NaCuNb₂S₄ [P3m1, trigonal]
functional: r²SCAN
net magnetization: 0.0 μB/atom

Cu4GeSe4 [R3m]
functional: HSE
calculated E_gap: 0.0 eV

SrIr₂P₂ [Pnma, orthorhombic]
functional: r2SCAN+rVV10
bulk elastic modulus: 120 GPa

RbAsSe₂ [P2₁/c, monoclinic]
functional: r²SCAN
shear modulus μ: 7 GPa
Young's modulus of elasticity: 18 GPa